| crystal | system | theory | remark | result |
|---|---|---|---|---|
| otherwise bare Ge(001)-(2×1) strained +1.5% in plane | reaction BH2* → BH* + H* (decomposition of an adsorbed fragment; the group's H moves to a surface Ge atom that is three or more bonds from its site, and its B atom bonds to a surface Ge atom that is bonded to its site) at the two atoms of one dimer (Ge-BH2 and Ge-H), A = 2.64 nm² per surface cell | r²SCAN+rVV10 | not checked against measurements; the surface rearranged as it relaxed | reaction energy (ΔE_rxn) 0.49 eV; reaction energy to the product, at the best site found 0.01 eV |
| NHNH(ads) → 2 NH(ads) on Ru(10-11) | - | r²SCAN+rVV10//rev-vdW-DF2 | not checked against measurements | ΔEr (each adsorbed species calculated separately) -1.95 eV |